At the r²SCAN ΔSCF on r²SCAN+rVV10 geometries level, an F atom (in F4W; bonded to W, and to Hf of the surface; F-W 2.25 Å, F-surface Hf 2.06 Å) of the adsorbed product of the step WF5* → WF4* + F* (earlier: WF6 dissociates at its bond to F) on pristine monoclinic HfO2(-111) (areal coverage of 0.76 per square nanometer) (remark: not checked against measurements; the product may have lower forms) shows a core-level F 1s binding-energy shift (relative to F bonded to W in gaseous WF6) of -3.32 eV, an initial-state part of the F 1s shift (relative to F bonded to W in gaseous WF6) of -2.17 eV and a final-state (screening) part of the F 1s shift (relative to F bonded to W in gaseous WF6) of -1.15 eV. According to r²SCAN ΔSCF on r²SCAN+rVV10 geometries, an F atom (bonded to 3 Pd of the surface) of the adsorbed product of the step WF6 → WF5* + F* on bare Pd(111) (coverage 0.95 per nm²) (remark: not checked against measurements; the product may have lower forms) has a core-level F 1s binding-energy shift (relative to F bonded to W in gaseous WF6, after adding the adsorbate-free surface's work function) of -6.17 eV, an initial-state part of the F 1s shift (relative to F bonded to W in gaseous WF6, after adding the adsorbate-free surface's work function) of -2.36 eV and a final-state (screening) part of the F 1s shift (relative to F bonded to W in gaseous WF6, after adding the adsorbate-free surface's work function) of -3.81 eV. At the PBEsol ΔSCF on r²SCAN+rVV10 geometries level, an F atom (bonded to S; F-S 1.60 Å) of intact adsorbed SF4 on bare α-Al2O3 (0001) substrate (areal coverage of 0.73 per square nanometer) (remark: not checked against measurements; partly dissociated, with a bond stretched by over 18%; at best metastable, as a reacted form is lower; less sure, as electrons probably drifted into a level that the hole pulls down) shows a core-level F 1s binding-energy shift (relative to F bonded to S in gaseous SF4, 1.56 Å from its heavy neighbour) of -2.45 eV. According to PBEsol ΔSCF on r²SCAN+rVV10 geometries, an F atom (bonded to Mo; one of 3 alike) of intact adsorbed MoF6 on fluorinated ZnO(10-10) surface of wurtzite, 11.9 F per nm² (areal coverage of 0.75 per square nanometer) (remark: not checked against measurements; the surface is metastable, as it has a lower form; partly dissociated, with a bond stretched by over 18%; at best metastable, as a reacted form is lower; a bond of the surface opens; less sure, as electrons probably drifted into a level that the hole pulls down) has a core-level F 1s binding-energy shift (relative to F bonded to Mo in gaseous MoF6) of -1.62 eV. At the r²SCAN ΔSCF on r²SCAN+rVV10 geometries level, an F atom (bonded to Ti of the surface) of reacted ClF3 (split into Cl (on Ti), 2 × F (on Ti) and HF (with H from the slab, with no bond to the surface)) on TiN(111) with a complete O monolayer at the would-be N positions and 1/3 ML of H bound to O (areal coverage of 1.08 per square nanometer) (remark: not checked against measurements; an idealized termination; other products may be lower) shows a core-level F 1s binding-energy shift (relative to F bonded to Cl in gaseous ClF3, a mean over 3 such atoms, after adding the adsorbate-free surface's work function) of -5.84 eV, an initial-state part of the F 1s shift (relative to F bonded to Cl in gaseous ClF3, a mean over 3 such atoms, after adding the adsorbate-free surface's work function) of -3.38 eV and a final-state (screening) part of the F 1s shift (relative to F bonded to Cl in gaseous ClF3, a mean over 3 such atoms, after adding the adsorbate-free surface's work function) of -2.46 eV. At the r²SCAN ΔSCF on r²SCAN+rVV10 geometries level, an F atom (bonded to Pt of the surface) of the adsorbed product of the step MoF6 → MoF5* + F* on pristine Pt(111) (areal coverage of 0.94 per square nanometer) (remark: not checked against measurements; the program warned about the relaxation's electronic state; the product may have lower forms) shows a core-level F 1s binding-energy shift (relative to F bonded to Mo in gaseous MoF6, after adding the adsorbate-free surface's work function) of -6.05 eV, an initial-state part of the F 1s shift (relative to F bonded to Mo in gaseous MoF6, after adding the adsorbate-free surface's work function) of -2.83 eV and a final-state (screening) part of the F 1s shift (relative to F bonded to Mo in gaseous MoF6, after adding the adsorbate-free surface's work function) of -3.22 eV. At the r²SCAN ΔSCF on r²SCAN+rVV10 geometries level, an F atom (in F5W; bonded to W; F-W 1.88 Å) of the adsorbed product of the step WF6 → WF5* + F* on bare GaN(10-10) (coverage 1.01 per nm²) (remark: not checked against measurements; the product may have lower forms; less sure, as electrons probably drifted into a level that the hole pulls down) shows a core-level F 1s binding-energy shift (relative to F bonded to W in gaseous WF6) of -3.90 eV and a final-state (screening) part of the F 1s shift (relative to F bonded to W in gaseous WF6) of -1.93 eV. At the HSE06 ΔSCF on r²SCAN+rVV10 geometries level, an F atom (bonded to Si of the surface; F-surface Si 1.60 Å; one of 2 alike) of reacted ClF3 (split into Cl (on Ge) and 3 × F (on Si)) on adsorbate-free (100) surface of Si0.5Ge0.5 with p(2×2)-ordered tilted dimers (areal coverage of 0.82 per square nanometer) (remark: not checked against measurements; one random arrangement of the alloy; other products may be lower) shows a core-level F 1s binding-energy shift (relative to F bonded to Cl in gaseous ClF3, a mean over 3 such atoms) of -2.92 eV.